First-principles data

Calculations on Ba₃LaLuS₆ in R3̄c with r2SCAN+rVV10 shifted to the HSE06 gap yield an onset of direct absorption at 1 per μm of 3.19 eV, a theoretical onset above band gap of 0.04 eV, an onset of direct absorption at 10 per μm of 3.34 eV, a direct absorption at 589 nm of 0.00 per μm and an efficiency of an ideal solar cell 0.5 μm thick by direct absorption of 2.8 %.
With r2SCAN+rVV10 shifted to the HSE06 gap, we obtain for Tl₂AgGdI₆ in P3̄ an onset of direct absorption at 1 per μm of 3.59 eV, a theoretical onset above band gap of 0.43 eV, an onset of direct absorption at 10 per μm of 4.05 eV, a direct absorption at 589 nm of 0.00 per μm and an efficiency of an ideal solar cell 0.5 μm thick by direct absorption of 1.0 %.
With r2SCAN shifted to the HSE06 gap, we obtain for TlIn₂F₇ in Cmmm an onset of direct absorption at 1 per μm of 5.48 eV, a theoretical onset above band gap of 0.35 eV, an onset of direct absorption at 10 per μm of 5.77 eV, a direct absorption at 589 nm of 0.00 per μm and an efficiency of an ideal solar cell 0.5 μm thick by direct absorption of 0.0 %.
With r2SCAN shifted to the HSE06 gap, we obtain for Li4RuH6 in R-3c an onset of direct absorption at 1 per μm of 4.12 eV, a theoretical onset above band gap of 0.25 eV, an onset of direct absorption at 10 per μm of 4.57 eV, a direct absorption at 589 nm of 0.00 per μm and an efficiency of an ideal solar cell 0.5 μm thick by direct absorption of 0.0 %.